According to ωB97M(2) with measured sublimation enthalpies, the reaction Ni(iPr-dad)2(g) + 5 CH3OH(g) → Ni(s) + 4 HCN(g) + 5 CO(g) + 12 CH4(g) (iPr-dad: 1,4-diisopropyl-1,4-diazabutadiene) (remark: the same calculation in ωB97M-V missed its lab check) has a ΔH_298K for the reaction of 0.88 eV.
At the ωB97M-V with measured sublimation enthalpies and rev-vdW-DF2's formation energy of the solid level, the reaction 2 Ni(EtCp)2(g) + 54 Al(CH3)2Cl(g) → Ni2Al3(s) + 24 AlH(CH3)2(g) + 27 Al(CH3)Cl2(g) + 18 C2H2(g) + 25 CH3(g) (remark: this method missed its lab check) shows a ΔH_298K for the reaction of 97.67 eV.
At the ωB97M(2) with measured sublimation enthalpies and rev-vdW-DF2's formation energy of the solid level, the reaction Co(acac)3(g) + 2 SiH4(g) → CoSi2(s) + 3 CH3CCH(g) + 6 CO(g) + 17/2 H2(g) (acac: acetylacetonate) (remark: the same calculation in ωB97M-V missed its lab check) shows a ΔH_298K for the reaction of 9.99 eV.
According to CCSD(T) with measured sublimation enthalpies, the reaction Mo(N(CH3)2)4(g) + 4 N2H4(g) → Mo(s) + 8 HCN(g) + 16 H2(g) + 2 N2(g) has a ΔH_298K for the reaction of 5.55 eV.